reaction WCl5(NCO)(g) + e⁻ → WCl5(g) + NCO⁻(g) | B2GP-PLYP-D3(BJ)//ωB97X-D3(BJ) (remark: not checked against measurements) | thermodynamic energy threshold E_thr at 0 K -0.62 eV
the gas-phase ion-pair formation e⁻ + IrHCl → IrCl⁺ + H⁻ + e⁻ | r²SCAN-D4//ωB97X-D3(BJ) (remark: not checked against measurements) | thermodynamic energy threshold E_thr at 0 K 11.27 eV
formation of the loosely bound complex SnH(NH3)⁻ and a free H atom by DEA to SnH2(NH3) in the gas phase | ωB97M-V//ωB97X-D3(BJ) (remark: not checked against measurements) | thermodynamic energy threshold E_thr at 0 K 2.10 eV
the gas-phase dissociative ionization e⁻ + RhCp(chd) → Rh(chd) + Cp⁺ + 2 e⁻, chd: 1,3-cyclohexadiene | ωB97M-V//ωB97X-D3(BJ) (remark: not checked against measurements) | thermodynamic energy threshold E_thr at 0 K 12.73 eV
gas-phase ion-pair formation e⁻ + Si(NHMe) → Si⁻ + NHMe⁺ (rearranged) + e⁻ | ωB97M-V//ωB97X-D3(BJ) (remark: not checked against measurements) | thermodynamic energy threshold E_thr at 0 K 8.85 eV
the gas-phase dissociative ionization e⁻ + ZnFCl → ZnCl + F⁺ + 2 e⁻ | ωB97M-V//ωB97X-D3(BJ) (remark: not checked against measurements) | thermodynamic energy threshold E_thr at 0 K 22.59 eV
the gas-phase dissociative ionization e⁻ + InH3(NHMe2) → InH3 + HNMe2⁺ + 2 e⁻ | CCSD(T)//ωB97X-D3(BJ) (remark: not checked against measurements) | thermodynamic energy threshold E_thr at 0 K 9.25 eV
gas-phase dissociative ionization e⁻ + Fe(OH)(Me-amd) → Fe(OH)⁺ + Me-amd + 2 e⁻, Me-amd: N,N'-dimethylacetamidinato | ωB97M-V//ωB97X-D3(BJ) (remark: not checked against measurements) | thermodynamic energy threshold E_thr at 0 K 11.61 eV